crystal, symmetry, system, theory, calculated largest E_g near the Fermi energy [eV], calculated energy gap between occupied and unoccupied states [eV], observed
HfSiC2, P3m1, -, SCAN, 1.541, 1.541, -
alpha-germanium telluride, -, "selenium substituting for tellurium, 1 in 16", HSE06@PBE, 0.590, 0.590, "undoped GeTe (R3m): optical gap = 0.8 eV (crystalline, approximate absorption edge, probably Burstein-shifted above the true gap)"